Calculated properties

1. Pb2TiSnO6 in I4mm: revPBE V/N 15.6 Å³/atom
2. Rb4KNaAu2O2 in P4/mmm, under biaxial strain of -1.5% in the (001) plane: CHGNet 0.3.0 (machine-learned potential) V/N 31.0 Å³/atom